DFT results

Y4BiSe3 (Cmmm) | r2SCAN+rVV10 | number of 4d electrons per yttrium atom in filled states: 2.1 | number of 6s electrons per bismuth atom in filled states: 1.5 | bismuth 6s band centre (filled states only, Fermi level at zero): -11.61 eV | number of 6p electrons per bismuth atom in filled states: 3.9 | bismuth 6p band centre (filled states only, Fermi level at zero): -2.90 eV | number of 4p electrons per selenium atom in filled states: 4.6